Simulation summary

formula, system, method, remark, result
SiO₂ (amorphous), "reaction Si-O + H2S → Si-SH + H-O of one molecule with one Si-O bond, single typical site: bond length 1.61 Å, Si under attack with 4 O neighbors, departing O with 2 Si neighbors and a bond angle of 158°", rev-vdW-DF2 on r2SCAN+rVV10 geometries, "barely checked against measurements; a learned potential made the glass; probably about 0.2 eV too low, to judge by coupled cluster on molecules", transition-state energy relative to the gas-phase molecule and pristine glass 1.96 eV; activation energy Ea from the lowest-energy pre-reaction state at the bond 2.27 eV
bare Ru(0001), "reaction Ru(PhEt)(Et-chd) → Ru(PhEt)* + Et-chd* (Ru(PhEt)(Et-chd) = (1-ethyl-1,4-cyclohexadiene)(ethylbenzene)ruthenium) at a full inhibitor layer of butanal (bound by butanal → C4H7O* + ½ H2; 3.8 per nm²), 1.57 nm² cell", rev-vdW-DF2//r2SCAN+rVV10, "not checked against measurements; a surface atom is drawn up, over an unknown barrier; from a constrained structure, not a true saddle; its electronic state is in doubt; the inhibitors move aside, over an unknown barrier", "ETS relative to the separated reactants 4.83 eV; transition-state energy relative to the adsorbed state 5.61 eV; transition-state energy difference between the inhibited and uninhibited surfaces (inhibited − uninhibited, each at its best site) 6.49 eV"